First-principles data

With DFT-r2SCAN, we obtain for Zn₂LaCa₂ [Cmcm, #63] a plasma frequency of 2.41 eV, a rms Fermi velocity of 3.26 ×10⁵ m/s, a resistivity times mean free path of 30.6 ×10⁻¹⁶ Ω m², a lowest plasma frequency of 1.32 eV, a highest plasma frequency of 3.31 eV and a resistivity times mean free path along best axis of 18.2 ×10⁻¹⁶ Ω m².
Calculations on AuPt₂Ca₆ [Immm, #71] with DFT-r2SCAN yield a plasma frequency of 3.28 eV, a rms Fermi velocity of 5.94 ×10⁵ m/s, a resistivity times mean free path of 27.8 ×10⁻¹⁶ Ω m², a lowest plasma frequency of 3.07 eV, a highest plasma frequency of 3.48 eV and a resistivity times mean free path along best axis of 25.2 ×10⁻¹⁶ Ω m².
With DFT-r2SCAN, we obtain for In₂Zn₃La₂ [C2/m, #12] a plasma frequency of 3.65 eV, a rms Fermi velocity of 4.88 ×10⁵ m/s, a resistivity times mean free path of 19.4 ×10⁻¹⁶ Ω m², a lowest plasma frequency of 3.31 eV, a highest plasma frequency of 3.93 eV and a resistivity times mean free path along best axis of 17.3 ×10⁻¹⁶ Ω m².
With r2SCAN+U, we obtain for Cr₃KF₉ [Amm2, #38] a plasma frequency of 1.89 eV, a rms Fermi velocity of 4.42 ×10⁵ m/s, a resistivity times mean free path of 60.7 ×10⁻¹⁶ Ω m², a lowest plasma frequency of 0.31 eV, a highest plasma frequency of 3.25 eV and a resistivity times mean free path along best axis of 20.6 ×10⁻¹⁶ Ω m².